a-InGaZnO4 at a low density of 5.53 g/cm³, O atom (bonded to 2 In and 1 Zn; 1.83 Å from the defect) at an O vacancy holding one H (charge +1; as H on metal; the missing O was bonded to 3 In and 1 Zn; nearest metals In at 1.8 Å, In at 2.5 Å, In at 2.8 Å, In at 2.9 Å and Zn at 3.0 Å) by HSE06 on r2SCAN geometries (remark: such values missed their lab check; a learned potential made the glass) -> ¹⁷O quadrupole coupling C_Q (eQV_zz/h) 5.13 MHz